Computed values

compound & symmetry & experiment & theory & remark & result \\
\hline
tetragonal Co1 Ga2 Ir2 Mg1 Ti2 & P$\bar{4}$m2 & - & r2SCAN & - & volume per atom 14 Å^3/atom \\
triclinic ordered In$_{0.8}$Ga$_{0.2}$ & P$\bar{1}$ & - & r2SCAN & metallic, and in good metals electrons carry most of the heat & ratio of bulk to shear moduli (K/G) 6.75; longitudinal wave velocity 2.62 km/s; transverse speed of sound 0.92 km/s; average elastic wave velocity v$_{m}$ 1.05 km/s; Θ$_{D}$ 107 K; theoretical minimum κ$_{L}$ 0.29 W/m·K \\
monoclinic Bi2 O10 Se3 & C2/c & - & r2SCAN & - & ratio of bulk to shear moduli (K/G) 1.59; longitudinal wave velocity 3.28 km/s; transverse speed of sound 1.92 km/s; average elastic wave velocity v$_{m}$ 2.13 km/s; Θ$_{D}$ 257 K; theoretical minimum κ$_{L}$ 0.65 W/m·K \\
orthorhombic Cu1 Ni3 & Pmmm & - & r2SCAN & - & bare Drude plasma energy 6.34 eV; minimum Drude plasma frequency over polarization directions 6.20 eV; ħω of the lowest plasmon 4.94 eV; transparency window width above the plasmon energy 0.00 eV; −ε$_{1}$/ε$_{2}$ at 633 nm 0.79; solar energy absorption of an opaque layer 27 % \\
tetragonal Ba2 Hf1 S2 Te2 & I4/mmm & - & r2SCAN+rVV10 & - & energy separation ΔE to the next valence band 0.08 eV \\
orthorhombic B2 Ce1 Os2 & Fddd & - & r2SCAN & - & lightness (L*) 76; a* 1; b* coordinate in CIELAB colour space 0.00; chroma (C*$_{ab}$) 1 \\
tetragonal Ag1 Al1 Ge1 Se4 & I$\bar{4}$ & Ag1 Al1 Ge1 Se4 (phase not stated): band gap 2.02 eV & HSE06 & - & computed E$_{g}$ (direct) 2.51 eV; computed electronic band gap E$_{g}$ with SOC included 2.45 eV \\
cubic Al1 Ca2 Li1 & Fm$\bar{3}$m & - & r2SCAN & - & formation energy per atom -0.2 eV atom⁻¹ \\